Calculated properties

crystal	space group	system	functional	remark	result	lab value
aluminum diboride (AlB2)	#191	(10-11) surface plane, 18.3-Å-thick slab	optB88-vdW	doubtful: it includes the strain energy of another functional's geometry	surface energy 1.60 J/m2	-
AlB2-type NbB2	P6/mmm	Br substituting for B, 1 in 16	optPBE-vdW	-	density of states within about 0.4 eV of the Fermi level 0.364 states/eV per atom	-
Mg2FeO4	#141	Co_Mg, 1 out of 8	PBEsol	-	lattice constant a 5.861 Å; lattice constant c 8.242 Å; mean distance from the doped site to its 6 nearest neighbours 1.894 Å; change in volume per atom -1.378 %	-
CaMgAg4	#216	Li_Mg, 1 out of 4	HSE06	doubtful: it includes the strain energy of another functional's geometry	substitution energy 0.00 eV	-
keithconnite (Pd20Te7)	-	Mn_Pd (site 3 of 4), 1 out of 20	r2SCAN	-	substitution energy -0.18 eV	-
LAO (LaAlO3)	#74	-	mBEEF	doubtful: it includes the strain energy of another functional's geometry	formation energy -3.62 eV/atom	La2Al2O6 (R-3c): formation enthalpy -3588 kJ/mol (298 K)
NbVSn2S6Se2	Cm	-	r2SCAN	-	largest spin moment on one atom 1.649 μB; energy of mixing from VSnS3Se and NbSnS3Se in the Ima2 structure -24.28 meV/atom	-
InGa2P3(100)	#12	11.9-Å-thick slab	HSE06	-	calculated band gap 1.12 eV	-
BaAuZnIn	#160	-	PBEsol	-	bulk modulus 48 GPa	-
beta-MgMoO4	C2/m	Ga substituting for Mg (site 2 of 2), 12.5% Ga	r2SCAN	-	net spin moment of the cell 1 μB	-
RaHfO3	Pm-3m	neutral Ra vacancy, 35-atom cell	HSE06	-	calculated widest gap near the Fermi level 4.902 eV; calculated gap between filled and empty levels 0.000 eV; net spin moment of the cell 2 μB; largest spin moment on one atom 0.152 μB	-
cobalt pyrovanadate (Co2V2O7)	#12	(010) surface plane, 4.2-Å-thick slab	HSE06	-	calculated band gap 3.49 eV	-
rock-salt ThN	Fm-3m	(001) surface, 7.7 Å film	PBEsol	-	surface energy 1.36 J/m2	-
indium bismuthide (InBi)	#129	Mg_In, 1 out of 16	HISS	doubtful	density of states within about 0.4 eV of the Fermi level 0.267 states/eV per atom	-
KNaAl2Si2	#99	Ge_Al, 1 out of 16	r2SCAN+D3(BJ)	-	calculated gap between filled and empty levels 0.000 eV	-
Pd4P	I41/a	(001) surface, 5.6 Å film	r2SCAN+SOC	doubtful: it includes the strain energy of another functional's geometry	surface energy 1.55 J/m2	-